formula & symmetry & case & functional & remark & result \\
\hline
O vacancy with extra NH, near the a-Al2O3/a-InGaZnO4 interface & - & 0.2 Å into the a-InGaZnO4 from interface 1 & HISS & one site in one model; the passivant doesn't stay bonded at the defect; includes a wider rearrangement of the stack; an unsure charge correction; the same calculation in HSE06 missed its lab check & E_t − E_v (+6/+5), a-InGaZnO4 1.74 eV \\
bare In0.5Ga0.5As(110) & - & etch step *InF + HF(g) → *InF-F + H (on 1 As) (HF splitting its H-F bond; once the site has reacted with 1 HF), 1.46 nm² cell & r²SCAN+rVV10 & the alloy is an ordered stand-in; the saddle covers only a later part of the step & change in the slab's outward dipole per simulation cell on going from the unreacted surface to the saddle point -0.02 e Å \\
bare (010) surface of NiSi (space group Pnma, b < a and b < c) & - & Hf atom (bonded to 3 N and 5 C) of intact adsorbed HfCp(NMe2)3, coverage 0.44 × 10¹⁴ cm⁻² & r²SCAN ΔSCF on r²SCAN+rVV10 geometries & not checked against measurements; the thin slab distorts; the surface is metastable, as it has a lower form; less sure for a transition metal in a compound & core-level Hf 4f7/2 binding-energy shift (relative to Hf bonded to 3 N and 5 C in gaseous HfCp(NMe2)3, after adding the adsorbate-free surface's work function) 0.46 eV; initial-state part of the Hf 4f7/2 shift (relative to Hf bonded to 3 N and 5 C in gaseous HfCp(NMe2)3, after adding the adsorbate-free surface's work function) 2.58 eV; final-state (screening) part of the Hf 4f7/2 shift (relative to Hf bonded to 3 N and 5 C in gaseous HfCp(NMe2)3, after adding the adsorbate-free surface's work function) -2.12 eV \\
gaseous AlFBr2 & - & name: dibromofluoroaluminium & G0W0@ωB97X-D3(BJ)//ωB97X-D3(BJ) & not checked against measurements & electron binding energy of occupied level 2, numbered downward from the highest with degenerate levels taken together 11.6 eV; electron binding energy of occupied level 3, numbered downward from the highest with degenerate levels taken together 12.0 eV; electron binding energy of occupied level 4, numbered downward from the highest with degenerate levels taken together 12.9 eV; electron binding energy of occupied level 5, numbered downward from the highest with degenerate levels taken together 14.4 eV; electron binding energy of occupied level 6, numbered downward from the highest with degenerate levels taken together 15.7 eV; electron binding energy of occupied level 7, numbered downward from the highest with degenerate levels taken together 17.2 eV \\
InAlP2 (P-4m2) with 3.12% C substitution for P (6.8×10²⁰ cm⁻³) & - & ordered alloy, neutral dopants in a periodic supercell, undoped r2SCAN lattice parameters, without SOC & r2SCAN meta-GGA & not checked against measurements & hole Fermi energy measured down from the top of the valence band 0.205 eV; E_CBM − E_F 2.119 eV \\
W2C (tungsten hemicarbide) & P-31m & palladium diffusion by exchange with a vacancy, on the W sublattice, in a pair with one W vacancy & PBEsol on r²SCAN geometries & not checked against measurements & solute–vacancy binding energy (positive = attractive) 0.28 eV \\
CH3NH* on Al-terminated NiAl(100) & - & - & rev-vdW-DF2 & - & Bader net charge Q_ads -0.90 e; ΔΦ upon adsorption (1 adsorbate per 1.0 nm²) -0.44 eV; maximum harmonic vibrational wavenumber of the adsorbate 3236 cm⁻¹ \\
monoclinic zirconium oxide & P2_1/c & N_O, O site with 3 Zr ligands, mean bond length 2.09 Å, net spin moment 1 μB when the charge is 0 and 0 μB when it is -1, metastable geometry at charge -1 & DD-r²SCAN & one charge is never the lowest (negative U); the host also self-traps holes; such values missed their lab check & vertical emission energy for radiative capture of a hole by the defect in charge state -1 1.32 eV; vertical photoionization energy for hole emission from charge state 0 3.70 eV \\
GaAs (gallium monoarsenide) & - & nearest-neighbor O_As–B_Ga pair, charge +1, Cs symmetry, local vibrational mode: the highest of 4, mainly a stretch of O-B & PBEsol at r²SCAN's lattice & the structure may be metastable in r2SCAN & harmonic mode frequency ω (64-site supercell, Brillouin zone sampled at one point) 1278 cm⁻¹ \\
HF2⁻ attack on a SiH2(GeH3)-GeH3 cluster representing SiGe with Si–Ge bond rupture in aqueous medium & - & 4 extra explicit H2O, [etchant] = 1 M, associative pathway & ωB97M-V/C-PCM//B3LYP-D4 & this method missed its lab check; the change with temperature is unreliable; ωB97M-V's barriers for Ge and SiGe are far above those from measured etch rates & lg(k/s⁻¹) per bond from Eyring theory at 80 °C and c(etchant) = 1 mol/L -0.8 \\
amorphous In-Ga-Zn-O (In:Ga:Zn = 3:1:1) & - & O atom (bonded to 2 In and 1 Zn; 3.47 Å from the defect) at an O vacancy with one H 3.6 Å away (charge -1; as H on metal; the missing O was bonded to 2 In and 1 Zn; the metals nearest to the vacant site are In at 1.6 Å, In at 2.1 Å, In at 2.2 Å, Zn at 2.6 Å and Zn at 3.1 Å) & HSE06 on r²SCAN geometries & such values missed their lab check; a learned potential made the glass; it may ionize in a larger cell; metals trap two of the electrons, and in HSE06 such forms are almost never as stable as charge +1; the sign means little, as η is near 1 & ¹⁷O quadrupolar coupling constant C_Q 3.85 MHz \\
alpha-gallia & R-3c & Ar_i & DD-RSH-CAM & the carriers may be the host's own; a lower state may be missing; the guest may have taken a host atom's site; a further charge may be stable; this method missed its lab check & maximum stable charge state, q_max 4 e \\
B occupying Si sites at the coincidence-lattice interface of B20-structured CoSi(001) against N-terminated TiN(111) & - & area per solute 1.15 nm², supercell with 6:15 surface cells, rotation angle 0°, in-plane strains in TiN of 1.5% and -2.4% & r2SCAN meta-GGA & this method missed its lab check; an idealized interface, with no sites tried inside the TiN; r2SCAN probably overstates its magnetism; may not be fully relaxed; the host has moments that may be an artifact; the interface was relaxed in a higher electronic state & Rice-Wang embrittlement energy per solute atom, signed negative for embrittlers and positive for cohesion enhancers, solute ending up on the CoSi fracture surface 0.59 eV; solute-induced change in the work of separation per unit area, with the solute left on the CoSi fracture surface 0.08 J/m² \\
m-hafnium dioxide & - & nearest-neighbor W_Hf–Sc_Hf pair, charge +2, spin 1/2, about C1 symmetry, nucleus: Sc with 7 O at 2.09 to 2.30 Å, part of the defect, 2.18 Å from the atom with the most spin & r²SCAN on HSE06 geometries & not checked against measurements; the sign means little, as η is near 1 & ⁴⁵Sc quadrupolar coupling constant C_Q 9.49 MHz \\
NbN (niobium(III) nitride) & P-6m2 & osmium diffusion by exchange with a vacancy, Nb sublattice, paired with V_Nb, rich limits at the elemental references or the onset of spontaneous vacancy formation, other compounds not considered & PBEsol on r²SCAN geometries & the same calculation in r2SCAN missed its lab check; diffusion in real samples may be far faster & Nb-rich activation energy for diffusion via equilibrium vacancies 6.02 eV; N-rich activation energy for diffusion via equilibrium vacancies 3.35 eV \\
a single Nb adatom at an A step (with a square microfacet) of Re(0001) & - & - & transition-state theory on r²SCAN+rVV10 & this method missed its lab check on barriers & rate constant k(25 °C) per path for terrace hops 6.7e+06 s⁻¹; rate constant k(100 °C) per path for terrace hops 8.9e+07 s⁻¹; rate constant k(250 °C) per path for terrace hops 1.7e+09 s⁻¹; rate constant k(400 °C) per path for terrace hops 8.6e+09 s⁻¹ \\
hydrolysis of the Si–O bond in SiF3-OAl(OH)2(H2O) (aluminum silicate cluster model) by water in aqueous solution & - & neat H₂O, associative path, 3 added explicit H₂O & LC-ωPBE-D3(BJ)/SMD//B3LYP-D4 & this method missed its lab check; the metal has fewer neighbors than in many solids, so may react far more easily than its film; the metal may hold too few waters; forms with a further bridge, which can be much lower, were left out & maximum Gibbs energy rise from the reactants or any minimum to a later transition state at 25 °C 45.7 kJ/mol; log10 k (Eyring, per bond, k in s⁻¹, 25 °C, pure water) 4.8 \\
wurtzite GaN & P63mc & Mn on Ga's site next to Sc on Ga's site, charge +2, spin 1, about Cs symmetry, nucleus: Ga with 4 N at 1.92 to 2.04 Å, 3.18 Å from the atom with the most spin, mean of 2 alike & HSE06 hybrid DFT & the isotropic part lacks core polarization & smallest-magnitude principal value of the ⁶⁹Ga hyperfine tensor 22.9 MHz; intermediate-magnitude principal value of the ⁶⁹Ga hyperfine tensor 23.1 MHz; principal value of A(⁶⁹Ga) with the greatest magnitude 28.9 MHz \\
HfC (hafnium(IV) carbide) & Fm-3m & dissolved Al, rich limits from the elemental reference phases or the onset of spontaneous vacancy formation, neglecting secondary compound phases & optB86b-vdW on r²SCAN geometries & the same calculation in r2SCAN missed its lab check & Q (V_C mechanism, equilibrium, Hf-rich, from the most stable site) 3.07 eV; activation energy for C-vacancy-mediated diffusion at equilibrium under C-rich conditions, referenced to the most stable site 7.32 eV \\
AlN (aluminium nitride) & - & nearest-neighbor H_i–Li_Al pair, charge +1, spin 1, about Cs symmetry, nucleus: N with 3 Al at 1.85 to 1.86 Å and 1 Li at 1.90 Å, 3.37 Å from the atom with the most spin & HSE06 hybrid DFT & the ground state is unsure & ¹⁴N principal hyperfine coupling constant (smallest in magnitude) 0.08 MHz; ¹⁴N principal hyperfine coupling constant (middle by magnitude) 1.24 MHz; ¹⁴N hyperfine A-tensor eigenvalue with the largest absolute value 3.68 MHz; core polarisation term of the ¹⁴N isotropic HFCC -1.49 MHz \\
Hf(N(CH3)2)4 adsorbed on Si-terminated HfSi(210) (axes b < c < a) & - & - & r²SCAN+rVV10//rev-vdW-DF2 & the same calculation in rev-vdW-DF2 missed its lab check on binding energies & adsorption free energy in the harmonic approximation at 200 °C and 10 Pa -1.11 eV; adsorption free energy in the harmonic approximation at 300 °C and 10 Pa -0.71 eV; adsorption free energy in the harmonic approximation at 400 °C and 10 Pa -0.32 eV \\
InSb (F-43m) with Ca on 3.12% of the In sites (4.5×10²⁰ cm⁻³) & - & periodic array of neutral dopants, at the undoped r2SCAN+rVV10 lattice, no spin-orbit coupling & TASK on r²SCAN geometries & not checked against measurements & Fermi level position below the valence band maximum of the undoped host at the same hole concentration with a jellium background 0.210 eV \\
non-crystalline Nb2O5 & - & one N2 molecule, most stable site in a single supercell, center 2.77 Å from the nearest unperturbed host atom, shortest guest–host distance d(N–Nb) = 2.60 Å, static & r²SCAN+rVV10 & a learned potential made the glass & ω_harm of the guest (highest mode, fixed host) 2510 cm⁻¹; ω_harm of the guest (2nd highest mode, fixed host) 230 cm⁻¹; ω_harm of the guest (3rd highest mode, fixed host) 190 cm⁻¹; harmonic vibrational frequency of the guest's 4th highest mode with the glass atoms frozen 140 cm⁻¹; harmonic vibrational frequency of the guest's 5th highest mode with the glass atoms frozen 100 cm⁻¹; harmonic vibrational frequency of the guest's 6th highest mode with the glass atoms frozen 80 cm⁻¹ \\
Si3N4/GaN (polar faces) & - & N atom (bonded to 4 Ga at 1.91 to 2.00 Å; 2.3 Å from the defect's centre; 6.0 Å into the GaN from the interface at the N face (000-1) of GaN) at interstitial H (charge -1; 4.7 Å into the GaN from the interface at the N face (000-1) of GaN) in a stack & r²SCAN ΔSCF on HSE06 geometries & atoms' shifts narrowly missed their lab check; one small model of the interface & N 1s core-level shift relative to the same atom in the defect-free structure -0.61 eV \\